DFT results

Formula	Case	Method	Remark	⁹¹Zr isotropic hyperfine coupling constant [MHz]
m-zirconium oxide	Nb_Zr–Ge_Zr complex, charge 0, spin 1/2, about C1 symmetry, nucleus: Zr with 7 O at 2.05 to 2.28 Å, 3.65 Å from the atom with the most spin	DD-PBE0 on HSE06 geometries	hardly checked against measurements for such a metal; this charge is never the stable one; the isotropic part is numerically unsure by about 3 MHz; the isotropic part lacks core polarization	-6.71